Computed values

DFT-r2SCAN run on La on Ta's site in amorphous Ta50C25N25, mean over sites (remark: not checked against measurements; a learned potential made the glass) finished: E_sub with μ_La and μ_Ta set to the bulk elements = 2.39 eV
binary-encounter-Bethe (BEB) theory on G0W0 levels//ωB97X-D3(BJ) run on gaseous SnMe(vinyl), name: methyl(vinyl)tin (remark: not checked against measurements) finished: total EI cross section (70 eV) = 13.4 Å², total EI cross section (100 eV) = 12.6 Å², total EI cross section (200 eV) = 9.47 Å², total EI cross section (500 eV) = 5.33 Å², total EI cross section (1000 eV) = 3.18 Å²
binary-encounter-Bethe (BEB) theory on G0W0 levels//ωB97X-D3(BJ) run on gaseous TiOCl, name: chlorooxotitanium (remark: not checked against measurements) finished: total EI cross section (10 eV) = 0.0593 Å², total EI cross section (12 eV) = 0.338 Å², total EI cross section (15 eV) = 1.80 Å², total EI cross section (20 eV) = 3.91 Å², total EI cross section (30 eV) = 6.54 Å², total EI cross section (50 eV) = 8.66 Å²
LAK on r2SCAN geometries run on amorphous InGaO_x (In/Ga = 1/1), Ga atom (bonded to 4 O; 3.44 Å from the defect) at an O vacancy holding one H (charge +1; as H on metal; the missing O was bonded to 1 In and 2 Ga; nearest metals Ga at 1.9 Å, Ga at 1.9 Å, In at 2.4 Å, In at 3.4 Å and Ga at 3.5 Å) (remark: such values missed their lab check; a learned potential made the glass) finished: gallium-71 quadrupolar coupling C_Q = 17.1 MHz
DFT-HSE06 run on 4H-SiC (P63mc), Ti on Si's site next to interstitial N, in its lowest form at each charge (remark: the spin is unsure; its two charges lie on unlike sites or axes; not checked against measurements) finished: (+1/0) charge transition level above the VBM at -1.5% hydrostatic volume change = 0.582 eV, (+1/0) charge transition level above the VBM at +1.5% hydrostatic volume change = 0.536 eV, thermodynamic transition level (+1/0) relative to the valence band maximum, uniaxial stress along [100] giving -1% strain, energetically preferred orientation = 0.524 eV, thermodynamic transition level (+1/0) relative to the valence band maximum, uniaxial stress along [100] giving +1% strain, energetically preferred orientation = 0.346 eV
DFT-r2SCAN run on O diffusion along the Σ17 (410)[001] symmetric tilt grain boundary in fcc Cu (remark: this method missed its lab check) finished: activation energy for diffusion along [001] (including any defect formation energy) = 0.43 eV, activation energy for diffusion along [1-40] (including any defect formation energy) = 1.33 eV, activation energy difference relative to bulk diffusion, along the easiest direction = -0.17 eV, activation energy of the triple product sδD_gb minus that of bulk diffusion (easiest direction) = -1.48 eV
harmonic transition-state theory on RPBE//rev-vdW-DF2 run on reaction Hf(N(CH3)2)3(Cp)* → Hf(N(CH3)2)3* + (Cp)* on Si-terminated HfSi(210) (axes b < c < a) (remark: DFT didn't follow the whole path; the reactant is unbound in this method, so this means little) finished: lg(k_fwd/s⁻¹) at 200 °C = 6.4, lg(k_fwd/s⁻¹) at 300 °C = 7.5, lg(k_fwd/s⁻¹) at 400 °C = 8.3
optB86b-vdW on r2SCAN geometries run on Si2Ti (#63), Ru diffusion via vacancies, substituting for Ti, with an Ti vacancy partner, cell setting a < c < b, rich conditions bounded by the elemental phases or by spontaneous vacancy formation, other compounds neglected (remark: the same calculation in r2SCAN missed its lab check; an upper bound; diffusion in real samples may be far faster) finished: activation energy of diffusion with equilibrium vacancies, Ti-rich = 6.85 eV, activation energy of diffusion with equilibrium vacancies, Si-rich = 5.16 eV
DD-RSH-CAM run on α-quartz O2Si (#154), Pd interstitial defect (remark: a lower state may be missing; a charge may not be stable; the carriers may be the host's own; this method missed its lab check) finished: max. stable charge state q = 3 e
rev-vdW-DF2 run on a 6-atom Ta cluster on monolayer MoTe2, unreacted with the surface (remark: the same calculation in r2SCAN+rVV10 missed its lab check; the flat form isn't level) finished: energy of the heaped or upright form relative to the flat-lying form = -3.25 eV
ωB97M-V/SMD//B3LYP-D4 run on aqueous cleavage of the Ge-Ge bond of GeH2-Ge on an edge of a ten-atom cage cut from germanium and capped with H, as on a (100) face (a cluster model of germanium) by HF2⁻, 3 additional explicit water molecules, 1 M etchant, direct pathway without adduct formation (remark: this method missed its lab check; rough, as its top isn't a saddle; ωB97M-V's barriers for Ge and SiGe are far above those from measured etch rates) finished: gas-phase electronic energy component of the Gibbs free energy of activation at 25 °C = -30.6 kJ mol⁻¹, implicit solvation term in ΔG‡ (25 °C) = 111.0 kJ mol⁻¹, zero-point energy contribution to the Gibbs free energy of activation at 25 °C = 6.1 kJ mol⁻¹, thermal enthalpy contribution to the Gibbs free energy of activation at 25 °C = 2.2 kJ mol⁻¹, -TΔS term in the Gibbs free energy barrier at 25 °C = 50.3 kJ mol⁻¹
RPBE-D3//r2SCAN+rVV10 run on SiMe3Cl adsorbed on AlN(0001), with three F for every four top Al atoms, coverage 1.00 per nm², reacted: split into SiC3H9 (on F) and Cl (on Al), 1 Si-Cl bond opened (remark: not checked against measurements; the slab has an unscreened polarization field; other products may be lower) finished: energy of reactive adsorption from the gas phase, negative for exothermic adsorption = -1.90 eV
optB88-vdW//rev-vdW-DF2 run on H atom transfer from adsorbed C2H5 to the Al-terminated Ni2Al3(10-11) surface, leaving CH3CH* (remark: not checked against measurements) finished: surface reaction energy ΔE, each adsorbate in its own cell = -0.04 eV
r2SCAN-D4/SMD//B3LYP-D4 run on the aqueous cleavage of the Si-Si bond of SiF3-SiH2F (a cluster model of silicon) by HF2⁻, 3 further explicit waters, etchant at 1 mol/L, associative path (remark: this method missed its lab check) finished: relative Gibbs energy of the pre-reactive complex (25 °C, separated reactants as zero) = 21.3 kJ mol⁻¹, Gibbs energy of activation for TS1 measured from the separated reactants (Si-O formation and H transfer, 25 °C) = 22.7 kJ mol⁻¹, ΔG of the first intermediate (adduct) vs. separated reactants at 25 °C = -12.6 kJ mol⁻¹, Gibbs energy of the second transition state relative to the separated reactants (Si-F forms, Si-O breaks and 3 H transfers, 25 °C) = 11.5 kJ/mol, ΔG of the second intermediate vs. separated reactants (adduct, 25 °C) = -33.5 kJ mol⁻¹, free energy of the third transition state (Si–F bond forming, hydrogen transfer) with respect to the isolated reactants at 25 °C = -16.1 kJ mol⁻¹
harmonic transition-state theory on r2SCAN+rVV10//rev-vdW-DF2 run on decomposition of SiH3CH3* to SiH2CH3* + H* over silicon-terminated CoSi2(111) with preadsorbed cobalt (5.4 atoms/nm²), 1.12 nm² of surface per periodic cell (remark: the same calculation in rev-vdW-DF2 missed its lab check on clean surfaces' barriers; may include the slab's own magnetism; the saddle has no imaginary mode on a rigid slab) finished: log10 of the reverse rate constant in s⁻¹ at 300 °C, per site at unit coverages = 4.8
ωB97M-V//r2SCAN+rVV10 run on GaN(0001), with three Cl for every four top Ga atoms, etch step *GaCl + *N + HF(g) + H2O(g) → *GaCl-F + *N-H + H2O(g), where F is shared with Ga and Ga (HF splitting its H-F bond over GaCl and N, with H2O as the proton's relay), at a site where one N atom starts bonded to Ga at 1.93, Ga at 1.94, Ga at 1.95, Ga at 1.98 Å, 1.05 nm² cell (remark: not checked against measurements; other bonds change too; the polar slab has an unscreened field) finished: E_coads of both molecules before reaction (negative if bound) = -1.28 eV
harmonic transition-state theory on r2SCAN+rVV10//rev-vdW-DF2 run on reaction Ru(Me-amd)2(CO)2* → Ru(Me-amd)2(CO)* + CO* on Ru(10-15) precovered with 1.8 Me-amd per nm², 1.69 nm² cell, Me-amd: N,N'-dimethylacetamidinate (remark: the same calculation in rev-vdW-DF2 missed its lab check on clean surfaces' barriers; any barrier to entering the layer is left out; may be too fast, as any rise to the separated fragments isn't counted) finished: log10 γ (reaction probability per gas-phase collision with the surface, no blocking by the layer, 300 °C) = 0.0
DFT-HSE06 run on Ga dangling bond (backed by three N) after O addition, near the interface of SiO2 on the polar faces of Al0.25Ga0.75N, in Al0.25Ga0.75N, 0.6 Å from the metal-polar Al0.25Ga0.75N(0001)/SiO2 interface (no. 1) (remark: one site in one model; a metastable level; a lower structure may be missing; the passivant also bonds to other atoms; the passivant doesn't stay bonded at the defect; the defect moves or rebonds away from this site; this method missed its lab check) finished: energy of the +1/0 transition level relative to the valence-band edge of Al0.25Ga0.75N = 1.57 eV
rev-vdW-DF2 on r2SCAN+rVV10 geometries run on one Cs atom on free-standing monolayer 1T-ZrS2 with one S vacancy in the upper face (remark: the same calculation in r2SCAN+rVV10 missed its lab check; a site away from the opening is lower) finished: E_sheet + E_free atom − E_sheet+atom at the most stable site = 2.83 eV, relative energy of the deepest site (zero: adatom on pristine sheet) = 0.19 eV
r2SCAN molecular dynamics run on Si0.5Ge0.5(100)-(2×1), with one H on each dimer atom, then modified (added O: 0.8 per nm²), recoil ejection of SiHO from the surface, kick along the outward normal to the group SiHO as a whole with ligands that it shared with its neighbours, which has 1 Si-Si, 1 Si-Ge and 1 O-Si bonds to the surface and whose Si lies 1.38 Å below the highest atom, 1.22 nm² cell at 0 K, one trajectory after a recoil of 10.59 eV finished: restoring force on the SiHO group at t = 90.25 fs = 0.89 eV/Å, restoring force on the SiHO group at t = 112.59 fs = 0.45 eV/Å, restoring force on the SiHO group at t = 136.32 fs = 0.24 eV/Å
RPBE run on isolated Zn adatom on Mo(100) (remark: the same calculation in r2SCAN+rVV10 missed its lab check on barriers) finished: lowest hopping diffusion barrier = 0.586 eV, Ea for hopping along the second-fastest diffusion direction = 0.635 eV, barrier for replacement of a surface-layer atom by the adatom (exchange process) = 1.256 eV
harmonic transition-state theory on r2SCAN+rVV10//rev-vdW-DF2 run on reaction SiH3CH3* → CH3* + SiH3* on Si-terminated Mo3Si(110) precovered with 7.4 CH3 per nm², 1.35 nm² of surface per periodic cell (remark: the same calculation in rev-vdW-DF2 missed its lab check on clean surfaces' barriers; the layer rearranges into a higher form than its reference, and a lower one may exist; the layer has a lower arrangement that the search missed) finished: lg(k_fwd/s⁻¹) at 200 °C = 3.0, lg(k_fwd/s⁻¹) at 300 °C = 4.7, lg(k_fwd/s⁻¹) at 400 °C = 5.9
DFT (LDA) run on tetragonal (P42/nmc) Hf0.5Zr0.5O2 with Sr on 6.25% of the cation sites and Ta on 12.5% of the cation sites, stress-free, one quasi-random Hf13Zr13Ta4Sr2O64 cell (remark: the same calculation in r2SCAN+rVV10 missed its lab check; the tetragonal cell is distorted, and is tetragonal only on average) finished: ΔE vs. Pca2_1 = -4.5 meV per formula unit
r2SCAN+rVV10 run on α-Al2O3(0001) bearing 15.3 bridging OH per nm² (hydroxylated), reaction OH* + H2O2 → OOH* + H2O (surface group's replacement), calculated in a cell of 1.37 square nanometers finished: pre-reaction HOMO level of the slab relative to E_vac = -5.57 eV, lowest unoccupied energy level of the starting slab with respect to vacuum = -0.59 eV, change in the slab's outward dipole per supercell on going from the initial surface to the saddle point = -0.14 e Å
r2SCAN+rVV10 run on Sr-substituted polar orthorhombic Hf0.5Zr0.5O2 with Sr on 3.12% of cation sites and 1.56% of the O sites vacant to compensate it, epitaxial constraint: polar phase (001), biaxial strain 0%, orientation of lowest energy for this phase, 1 SQS, Zr16Hf15SrO63 finished: ECN of Sr = 6.3, average bond length of Sr = 2.440 Å, ECN of Hf = 6.7, average bond length of Hf = 2.129 Å, ECN of Zr = 6.6, average bond length of Zr = 2.143 Å
r2SCAN+rVV10 run on Gd-substituted polar orthorhombic ZrO2 with Gd on 12.5% of cation sites and 3.12% of the O sites vacant to compensate it, epitaxial constraint: polar phase (111), biaxial strain +2%, orientation of lowest energy for this phase, 1 SQS, Zr28Gd4O62 (remark: the best-oriented polar phase is strongly distorted) finished: ECN of Gd = 7.0, average bond length of Gd = 2.348 Å, ECN of Zr = 6.3, average bond length of Zr = 2.142 Å, ECN of O = 3.2, average bond length of O = 2.158 Å
LAK with a full core hole on r2SCAN geometries run on amorphous In-Ga-Zn oxide (In:Ga:Zn = 1:1:2), hydroxyl's O at interstitial H (charge +1) (remark: such values missed their lab check; a learned potential made the glass; some sites include a lasting rearrangement of the glass) finished: normalized first moment of the O K-edge XAS (528 to 548 eV, 1 eV broadening, aligned to the measured ZnO peak), averaged across the 9 sites with bonds to 1 In and 2 Zn = 539.38 eV, O K-edge XAS centroid (528–548 eV, 1 eV broadening, calibrated to the measured ZnO peak, averaged over the 3 O sites bonded to 3 Zn) = 539.49 eV, mean change in the oxygen K-edge X-ray absorption onset energy of the same atom on introducing the defect (34 sites) = 1.94 eV, minimum signed shift among 34 sites of the O K-edge NEXAFS onset from that of the same atom in the defect-free cell = 0.94 eV, shift of the O K-edge absorption threshold with respect to the same atom in the absence of the defect, maximum across 34 sites = 2.53 eV, 1σ(ΔE_onset) for O K-edge absorption over 34 sites = 0.35 eV
optB88-vdW//rev-vdW-DF2 run on *Si2H6 → *SiH3SiH2 + *H on the Si/Ti-terminated Ti5Si3(0001) facet (remark: the same calculation in rev-vdW-DF2 missed its lab check; the program warned about an electronic state; the barrier may be too low, as DFT didn't follow the whole path; it probably has a faster way to split) finished: forward activation barrier from the adsorbed reactant = 0.29 eV, ETS relative to the gas-phase reactant = -2.13 eV
RPBE ΔSCF on r2SCAN+rVV10 geometries run on NiSi(010) (clean surface, Pnma indexing, b = shortest axis), surface Ni atom (bonded to H and 5 Si, and to Si of the adsorbate; 0.2 Å above the adsorbate-free surface's top heavy atom) beside intact adsorbed SiH2(NEt2)2, adsorbate coverage of 0.44 per nm² (remark: its lab check passed, but had no case like this; the thin slab distorts; the surface is metastable, as it has a lower form) finished: ΔBE(Ni 2p3/2) vs. the substrate peak = -0.50 eV
binary-encounter-Bethe (BEB) theory on G0W0 levels//ωB97X-D3(BJ) run on gaseous C(OH), name: hydroxocarbon (remark: not checked against measurements) finished: k_ion (Maxwellian electrons, kBT = 2 eV) = 1.4e-16 m³/s, k_ion (Maxwellian electrons, kBT = 3 eV) = 9.1e-16 m³/s, k_ion (Maxwellian electrons, kBT = 5 eV) = 5.1e-15 m³/s, k_ion (Maxwellian electrons, kBT = 10 eV) = 2.5e-14 m³/s
DFT-HSE06 run on TeZn, Co incorporated on the Zn sublattice, total magnetic moment 3 μB for q = 0 and 2 μB for q = -1 (remark: from an extrapolated curve; such barriers missed their lab check, and real ones can be far lower) finished: classical electron trapping barrier from configuration-coordinate potential energy curves, defect charge 0 before capture = 0.40 eV
r2SCAN+rVV10 run on a-ZrSiO4, reaction Si-O + H2 → Si-H + H-O of one molecule with one Si-O bond, at one 1.67 Å bond picked for a low product, with the attacked Si bonded to 4 O, and the leaving O to 1 Si and 2 Zr at angles of 98° and 105° to the bond, in the product (remark: a learned potential made the glass) finished: attacked-Si Bader charge = 3.08 e, partial charge (Bader) on the leaving O = -1.32 e, AIM charge on the attacking hydrogen atom from the reactant molecule = -0.65 e, Bader charge q(H) of the transferred atom = 0.65 e